{"formula": "baddeleyite-type HfO2", "case": "P-on-O substitution, 3-fold Hf-coordinated O site, mean distance 2.08 Å, total magnetic moment 1 μB for q = +6 and 0 μB for q = +5, metastable configuration for q = +5", "xc": "r2SCAN", "remark": "it has rearranged away from the named sites; one charge is never the lowest (negative U); an unsure charge correction; one vibration describes it poorly; the host also self-traps holes; such barriers missed their lab check, and real ones can be far lower", "classical hole-capture energy barrier from the crossing of the configuration-coordinate curves, initial charge +5 [eV]": 0.41}